Computed values

transition-state theory on optB88-vdW//r²SCAN+rVV10 (no better than guessing on published processes) predicts that the initial uptake of tetrakis(dimethylamido)hafnium after the inhibitor acetylacetone (enol) (100 Pa; a full layer wherever it stays) on W native oxide (a-WO3 model, OH coverage 4.1 nm⁻²) versus a-HfO2 (OH coverage 6.7 nm⁻²) (precursor partial pressure 10 Pa) (remark: r2SCAN+rVV10 missed its lab check on sticking probabilities; first steps on ideal surfaces, not a film's selectivity; one patch of a glass that a learned potential made; the limits are for a further step that takes 1 s or no time; this approach missed its lab check on selectivity; uptake on HfO2 may be too low; uptake on oxidised W is rough) has a lower limit of log10 of the uptake rate on oxidised W over that on HfO2 (150 °C) of 12.4, a lower limit of log10 of the uptake rate on oxidised W over that on HfO2 (250 °C) of 12.0, a lower limit of log10 of the uptake rate on oxidised W over that on HfO2 (350 °C) of 11.8, a upper limit of log10 of the uptake rate on oxidised W over that on HfO2 (150 °C) of 18.5, a upper limit of log10 of the uptake rate on oxidised W over that on HfO2 (250 °C) of 19.7 and a upper limit of log10 of the uptake rate on oxidised W over that on HfO2 (350 °C) of 18.9.